Calculated properties

When rhombohedral Pb3CdS2Se2 [No. 166] is calculated with r²SCAN+rVV10, the volume is 25.8 Å³/atom.

We ran HSE06 on Ag-site Mo in monoclinic Ag2CO3 (1-in-12 replacement) and found that its calculated widest gap near the Fermi level is 0.569 eV, its calculated gap between filled and empty levels is 0.569 eV, its net spin moment of the cell is 4.999 μB and its largest spin moment on one atom is 3.212 μB. Experimentally, undoped Ag2CO3 (monoclinic, P21/m) has a band gap of 2.5 eV.

We ran r2SCAN on Sn-site Ti in chalcopyrite ZnSnP2 (1-in-10 replacement) and found that its lattice constant a is 5.637 Å, its lattice constant c is 11.29 Å, its mean distance from the doped site to its 4 nearest neighbours is 2.403 Å and its change in volume per atom is -0.752 %.

When neutral interstitial Li in tetragonal VOF [No. 92] (calculated in a cell of 24 atoms) is calculated with PBEsol, the density of states within about 0.4 eV of the Fermi level is 0.551 states/eV per atom, the spin polarisation near the Fermi level is 99.97 %, the net spin moment of the cell is 17 μB and the largest spin moment on one atom is 1.738 μB.

We ran mTASK on the (001) surface plane of cubic SnSSe [No. 216] (10.6 Å thick layer) and found that its electron affinity is 4.59 eV.

We ran PBEsol on Ga-site Hg in tetragonal intermetallic CaZn3Ga [No. 107] (1-in-5 replacement) and found that its density of states within about 0.4 eV of the Fermi level is 0.415 states/eV per atom.

When Fe substituting for Co in Zr2CoNiSb2 [Fdd2] (1 in 4) is calculated with r2SCAN, the substitution energy is 0.23 eV.

We ran r²SCAN+D3(BJ) on monoclinic TaV2SnS8 (tantalum vanadium tin sulfide) [No. 10] and found that its formation energy is -0.96 eV/atom.

When tetragonal Cs2TiBr5I [No. 107] is calculated with PBEsol, the bulk modulus is 11 GPa.

When rhombohedral Au2GeSb [No. 166] is calculated with PBEsol, the density of states within about 0.2 eV of the Fermi level is 0.417 states/eV per atom and the mean Fermi velocity is 10.48 10⁵ m/s.

When monoclinic CoTeBr [No. 12] is calculated with rVV10, the volume is 23.7 Å³/atom.

When the (110) surface plane of triclinic CaSbO4 [No. 2] (11.4 Å thick layer) is calculated with TASK, the calculated band gap is 3.66 eV.